{"formula": "the gas-phase dissociative electron attachment e⁻ + SO(OH) → SO + OH⁻", "xc": "B2GP-PLYP-D3(BJ)//ωB97X-D3(BJ)", "remark": "not checked against measurements", "reaction threshold energy from thermochemistry at 0 K [eV]": 1.04}
{"formula": "bare CoSi2(111), ending in a Si-Co-Si trilayer", "case": "surface Co atom (bonded to H and 7 Si, and to B of the adsorbate; 0.4 Å below the adsorbate-free surface's top heavy atom) beside reacted B2H6 (split into B2H5 (on Co and Si) and H (on Co)), coverage 0.91 per nm²", "xc": "PBEsol ΔSCF on r²SCAN+rVV10 geometries", "remark": "its lab check passed, but had no case like this; its calibration, in a metal, may not carry over; other products may be lower", "E_B(Co 2p3/2) (E_F = 0, calibrated to one experimental line) [eV]": 778.63}
{"formula": "freestanding ZrO2 membrane with (-111) faces and 5 cation layers, derived from the monoclinic P21/c polymorph", "case": "with 1 H2O taken up on each face per 44 Å² cell", "xc": "one-shot HSE06 on r²SCAN+rVV10 orbitals and geometries", "remark": "not checked against measurements; sensitive to the arrangement of H", "ionization energy shift with respect to the bare film (referenced to the bulk band edge, average of both faces) [eV]": -0.67}
{"formula": "amorphous InGaZnO4 quenched at 270 K/ps", "case": "Ga atom (bonded to 4 O; 3.49 Å from the defect) at an O vacancy (charge 0; the missing O was bonded to 2 In, 1 Ga and 1 Zn; nearest metals Zn at 1.8 Å, In at 1.9 Å, In at 2.7 Å, Ga at 3.3 Å and Ga at 3.5 Å)", "xc": "HSE06 on r²SCAN geometries", "remark": "such values missed their lab check; a learned potential made the glass; includes a lasting rearrangement of the glass", "⁷¹Ga quadrupolar coupling constant C_Q [MHz]": 22.4}
{"formula": "gas-phase dissociative electron attachment e⁻ + GeH2MeCl → GeHMeCl + H⁻", "xc": "CCSD(T)//ωB97X-D3(BJ)", "remark": "not checked against measurements", "reaction threshold energy from thermochemistry at 0 K [eV]": 2.85}
{"formula": "model Ru native oxide: disordered RuO2 overlayer on Ru(0001), 3.8 OH per nm²", "case": "reaction WF6 → WF5* + F* (with further changes of bonds), 1.57 nm² cell", "xc": "rev-vdW-DF2//r²SCAN+rVV10", "remark": "not checked against measurements; its electronic state is in doubt; one patch of a glass that a learned potential made; other bonds change too", "reaction energy before product desorption, relative to the separated reactants, with the surface annealed [eV]": -1.26}
{"formula": "isolated P⁰–P⁰ atom pair", "case": "lowest electronic state found, head-on collision, by centre-of-mass energy", "xc": "scalar-relativistic CCSD(T)", "remark": "not checked against measurements", "r_min at 1000 eV [Å]": 0.4172, "r_min at 3000 eV [Å]": 0.2512}
{"formula": "alpha-gallium(III) nitride", "case": "Co-for-Ga substitution, charge -1, 3 unpaired electrons, no free-carrier scattering, 1e20 defects/cm³, averaged over directions", "xc": "r²SCAN + T-matrix and Boltzmann transport", "remark": "this method missed its lab check on dopants that give free carriers; the defect's scattering is probably a little low; leaves out scattering by the defect's spin or reorientation", "phonon thermal conductivity at 200 K [W/mK]": 300, "phonon thermal conductivity at 400 K [W/mK]": 140, "phonon thermal conductivity at 600 K [W/mK]": 92.1}